PBE gives ordered NiSe₀.₂₅Te₀.₇₅ [P3̄m1, #164] (P3̄m1 ordering, 50% unlike pairs) a volume of 17.7 A^3/atom.